Computed values

r2SCAN+rVV10 run on CsICl2 (cesium dichloroiodide) (space group #205) finished: density = 3.63 g/cm^3, E_hull (compound itself excluded from the hull) = 23 meV per atom, cohesive energy (E_coh) = 2.58 eV atom⁻¹ [experimental value: CsICl2 (orthorhombic): density 3.68 g/cm³]
r2SCAN, on the structure from r2SCANh run on ZnBe2MoN4 (space group I-4) finished: r2SCAN electronic dielectric constant ε_∞ = 6.87
HSE06 hybrid DFT run on NaNbCl6 (sodium hexachloroniobate) (space group #146) finished: calculated E_gap = 3.41 eV
r2SCAN meta-GGA run on KBO2 (potassium metaborate) (space group #122) finished: formation energy = -2.25 eV atom⁻¹ [experimental value: KBO2 (phase not stated): formation enthalpy -995 kJ/mol (single crystal, 298.15 K, extrapolated from K2O-B2O3 mixtures of lower K2O content, solution calorimetry)]
r2SCAN meta-GGA run on ScRuRhSb (space group F-43m), no spin finished: density = 9.46 g/cm^3, cohesive energy (E_coh) = 5.25 eV atom⁻¹, density of states at the Fermi energy = 1.329 per eV per atom
r2SCAN meta-GGA run on RbFe(CO3)2 (space group #166) finished: formation energy = -1.64 eV atom⁻¹
r2SCAN+U run on Mn2(BF4)F3 (space group #5) finished: maximum atomic magnetic moment μ_max = 4.12 μ_B, magnetisation μ_0M = 0.00 T, magnetic energy difference ΔE = E_other − E_FM (lowest-energy other order) = -17 meV per magnetic atom
r2SCAN meta-GGA run on CsZnScTe3 (space group #63) finished: volume = 34.6 A^3/atom
r2SCAN+U fit to orders, mean field run on RbFeO2 (rubidium ferrite) (space group #92), transition: Néel finished: mean-field T_N from exchange constants fitted to magnetic orderings = 1337 K
HSE06 hybrid DFT run on Li2SiAs2 (space group #122) finished: calculated direct band gap = 1.91 eV
DFT (PBE) run on Li13Si3 (space group #12) finished: formation energy = -0.20 eV atom⁻¹
r2SCAN meta-GGA run on Mn2Fe6S11 (space group #5) finished: maximum atomic magnetic moment μ_max = 4.02 μ_B, magnetisation μ_0M = 0.00 T
r2SCAN meta-GGA run on CeRuCuP2 (space group #129) finished: maximum atomic magnetic moment μ_max = 0.91 μ_B, magnetisation μ_0M = 0.14 T, magnitude of the spin polarization at the Fermi level = 40 %
DFT (PBE) run on UIr2As2 (space group #129) finished: maximum atomic magnetic moment μ_max = 2.15 μ_B, magnetisation μ_0M = 0.00 T, magnitude of the spin polarization at the Fermi level = 0.0 %, magnetic energy difference ΔE = E_other − E_FM (lowest-energy other order) = 0.0 meV per magnetic atom
r2SCAN meta-GGA run on MnHF (space group Pmn21) finished: max. AM spin splitting = 0.53 eV, average altermagnetic (AM) splitting of opposite-spin bands = 0.129 eV, altermagnetic (AM) stabilisation energy ΔE = min(E_non-AM) − min(E_AM) = 4.9 meV per magnetic atom
HSE06 under pressure (with r2SCAN's cells and pressures) run on InPaF6 (space group #148) finished: HSE06 volume deformation potential of the minimum direct band gap = 5.72 eV